Calculated properties

Tl2Te (P63/mmc) / r²SCAN+rVV10 / net magnetic moment μ: 0.00 Bohr magnetons per atom
half-Heusler LiMgSb (F4̄3m, cubic) / r2SCAN (remark: without LO-TO splitting) / highest phonon wavenumber at q = 0 (without LO–TO splitting): 274 cm⁻¹
triclinic YB₃O₆ (P1, triclinic) / r2SCAN (remark: without LO-TO splitting) / highest phonon wavenumber at q = 0 (without LO–TO splitting): 1476 cm⁻¹
orthorhombic AuPo₂Cl (Cmcm, orthorhombic) / r²SCAN+rVV10 / average volume per atom: 28.6 Å3/atom